{"compound": "corundum-type Ti2O3", "space_group": "R-3c", "system": "Sc substituting for Ti, 1 in 16", "method": "HSE06 hybrid DFT", "remark": "doubtful: a missing or small moment may come from starting with too little spin, or none", "electronic DOS in a window of about ±0.4 eV centered on the Fermi energy [states/eV per atom]": 0.075}
{"compound": "Sc4IrNiCu2", "space_group": "R-3m", "method": "HSE06 hybrid DFT", "electronic DOS in a window of about ±0.4 eV centered on the Fermi energy [states/eV per atom]": 0.521}
{"compound": "Ag₂Pt₃", "space_group": "#1", "system": "neutral Ag vacancy defect (site 2 of 4), supercell of 30 atoms", "method": "HSE06 hybrid DFT", "electronic DOS in a window of about ±0.4 eV centered on the Fermi energy [states/eV per atom]": 0.596}
{"compound": "NiRh₄Si₂", "space_group": "#166", "method": "DFT (PBEsol)", "electronic DOS in a window of about ±0.4 eV centered on the Fermi energy [states/eV per atom]": 0.820}
{"compound": "ScTe", "space_group": "P4/nmm", "system": "neutral Te interstitial, 32-atom cell", "method": "HISS", "electronic DOS in a window of about ±0.4 eV centered on the Fermi energy [states/eV per atom]": 0.471}
{"compound": "Ti2MnTe6", "space_group": "P-3m1", "system": "neutral Ti-on-Mn antisite, 36-atom cell", "method": "BEEF-vdW", "electronic DOS in a window of about ±0.4 eV centered on the Fermi energy [states/eV per atom]": 0.571, "near-E_F spin polarization [%]": 8.94, "total spin magnetic moment of the cell [μ_B]": 9.204, "maximum site-projected spin moment [μ_B]": 3.197}
{"compound": "AuCu₄Mg₃Zn", "space_group": "#42", "method": "HSE06 hybrid DFT", "electronic DOS in a window of about ±0.4 eV centered on the Fermi energy [states/eV per atom]": 0.245, "E_mix (ref. AuCu₄Zn₄ and AuCu₄Mg₄, both I4/mmm) [meV atom⁻¹]": -9.772}
{"compound": "Ge₆SiSn₅", "space_group": "#1", "system": "neutral antisite Ge on the Sn sublattice (next to 1 Ge, 2 Si and 1 Sn), supercell of 24 atoms", "method": "DFT (PBEsol)", "electronic DOS in a window of about ±0.4 eV centered on the Fermi energy [states/eV per atom]": 0.118}
{"compound": "Zr4TiPt", "space_group": "Amm2", "method": "MS-B86bl", "electronic DOS in a window of about ±0.4 eV centered on the Fermi energy [states/eV per atom]": 1.163}
{"compound": "Ag₈Cu₄La", "space_group": "#12", "system": "Pt incorporated on the Ag sublattice (14-fold site), sublattice concentration 1/16", "method": "HSE06 hybrid DFT", "electronic DOS in a window of about ±0.4 eV centered on the Fermi energy [states/eV per atom]": 0.279}
{"compound": "Ga₃VZn₃", "space_group": "#166", "system": "neutral antisite Zn on the vanadium sublattice, supercell of 28 atoms", "method": "HISS", "electronic DOS in a window of about ±0.4 eV centered on the Fermi energy [states/eV per atom]": 0.209}
{"compound": "Cu₂Li₃O₄", "space_group": "#12", "method": "BEEF-vdW", "electronic DOS in a window of about ±0.4 eV centered on the Fermi energy [states/eV per atom]": 0.287, "near-E_F spin polarization [%]": 56.93, "maximum site-projected spin moment [μ_B]": 0.278}
{"compound": "Ti3RhCo5Ir3", "space_group": "P2/m", "method": "DFT (PBEsol)", "remark": "doubtful: two programs disagree under PBEsol", "electronic DOS in a window of about ±0.4 eV centered on the Fermi energy [states/eV per atom]": 1.099}
{"compound": "NbC (niobium carbide)", "space_group": "#194", "system": "Ta incorporated on the Nb sublattice (site 1 of 2), sublattice concentration 1/24", "method": "HISS", "electronic DOS in a window of about ±0.4 eV centered on the Fermi energy [states/eV per atom]": 0.305}
{"compound": "MgNiPt₂", "space_group": "#123", "method": "DFT (PBEsol)", "electronic DOS in a window of about ±0.4 eV centered on the Fermi energy [states/eV per atom]": 0.938, "near-E_F spin polarization [%]": -13.52, "maximum site-projected spin moment [μ_B]": 0.507}
{"compound": "NbSi₆Ti₅", "space_group": "#71", "method": "HSEsol", "electronic DOS in a window of about ±0.4 eV centered on the Fermi energy [states/eV per atom]": 0.419}
{"compound": "C₂SiTa", "space_group": "#8", "method": "HISS", "electronic DOS in a window of about ±0.4 eV centered on the Fermi energy [states/eV per atom]": 0.240}
{"compound": "MgLaSn", "space_group": "P-62m", "method": "DFT (PBEsol)", "electronic DOS in a window of about ±0.4 eV centered on the Fermi energy [states/eV per atom]": 0.778}
{"compound": "C₄NbSiTa₂", "space_group": "#156", "system": "P incorporated on the C sublattice (next to 1 Nb and 3 Ta), sublattice concentration 1/16", "method": "HSE06 hybrid DFT", "electronic DOS in a window of about ±0.4 eV centered on the Fermi energy [states/eV per atom]": 0.288}
{"compound": "Mo₃N₇TaW₃", "space_group": "#8", "method": "HSE06 hybrid DFT", "electronic DOS in a window of about ±0.4 eV centered on the Fermi energy [states/eV per atom]": 0.400}
{"compound": "Ga₂Rh₂Sr", "space_group": "#67", "system": "Al incorporated on the Ga sublattice (4-fold site), sublattice concentration 1/12", "method": "v2-sregTM", "electronic DOS in a window of about ±0.4 eV centered on the Fermi energy [states/eV per atom]": 0.410}
{"compound": "TiAl3-type InPd₃", "system": "Li incorporated on the In sublattice, sublattice concentration 1/8", "method": "r2SCAN meta-GGA", "electronic DOS in a window of about ±0.4 eV centered on the Fermi energy [states/eV per atom]": 0.626}
{"compound": "LuPdSn", "space_group": "#157", "method": "BEEF-vdW", "electronic DOS in a window of about ±0.4 eV centered on the Fermi energy [states/eV per atom]": 0.420}
{"compound": "V2Pd5Au", "space_group": "I4/mmm", "method": "HSEsol", "remark": "not the ground state", "electronic DOS in a window of about ±0.4 eV centered on the Fermi energy [states/eV per atom]": 0.255, "near-E_F spin polarization [%]": 24.50, "maximum site-projected spin moment [μ_B]": 2.002}